First-principles data

With HSE06 at r2SCAN's lattice, we obtain for Si at the Hf position paired with N at the O position in hafnium oxide (#29) (charge -1, at a 4-fold site of O, C1 symmetry, local vibrational mode: the 3rd highest of 3) (remark: its lab check passed, but had no case like this; the structure may be metastable in r2SCAN; may lie within the host's longitudinal optical band) a harmonic wavenumber of 808 cm-1.

Calculations on the band of the wag of CH2 bonded to two C (mixed with the twist of CH2 bonded to two C; 4 modes per cell) at the reacting site after the step O-H* + Ir(EtCp)(cod) → O-Ir(cod)* + EtCpH (cod = 1,5-cyclooctadiene) on alpha-cristobalite SiO2 (101) surface carrying 4.9 × 10¹⁴ single silanols/cm² (1.6 nm² supercell) with rev-vdW-DF2 (remark: such values missed their lab check in r2SCAN+rVV10; the product may have lower forms) yield a harmonic wavenumber (intensity-weighted mean) of 1303 cm-1.

Calculations on the band of the bend of OH bonded to Ga and In (the lower in wavenumber of 2 such; one mode per cell) at the reacting site before the step O-ZrCl3* + H2O → O-ZrCl2(OH)* + HCl (earlier: ZrCl4 binds at O-H and loses Cl as HCl) on a-InGaZnO4 with 6.9 surface OH sites per nm² (1.2 nm² supercell) with GGA-PBEsol (remark: such values missed their lab check in r2SCAN+rVV10; one small patch, and a learned potential made the glass; other bonds also changed, which the equation doesn't show; less sure, as it couples to atoms that were held) yield a harmonic wavenumber of 817 cm-1.

With r2SCAN+rVV10, we obtain for the band of the C-C stretch of CH3 bonded to C (mixed with the N-C stretch of CH3 bonded to N; the 2nd highest in wavenumber of 3 such; 2 modes per cell) at the reacting site after the step Hf(NEtMe)4 → Hf(NEtMe)3* + NEtMe* on pristine β-Si3N4(0001) (1.5 nm² supercell) (remark: such values missed their lab check in r2SCAN+rVV10; the product may have lower forms) a harmonic wavenumber (intensity-weighted mean) of 1001 cm-1 and a harmonic wavenumber with D in place of H of 828 cm-1.

With r2SCAN+rVV10, we obtain for the band of the rock of CH3 bonded to C (mixed with the twist of CH2 bonded to C and Zn; the highest in wavenumber of 4 such; one mode per cell) at the reacting site after the step ZnEt2 → ZnEt* + Et* on Ru(0001) with 0.25 ML of O in hcp hollows, (2×2) (1.0 nm² supercell) (remark: such values missed their lab check in r2SCAN+rVV10; the product may have lower forms) a harmonic wavenumber of 1239 cm-1 and a harmonic wavenumber with D in place of H of 972 cm-1.

Calculations on Zn at the Al position paired with C at the Al position in alpha-alumina (charge +1, C1 symmetry, local vibrational mode: the 2nd highest of 3) with r2SCAN meta-GGA (remark: its lab check passed, but had no case like this) yield a harmonic wavenumber of 1371 cm-1 and a harmonic wavenumber (¹³C in place of ¹²C at the defect's C) of 1330 cm-1.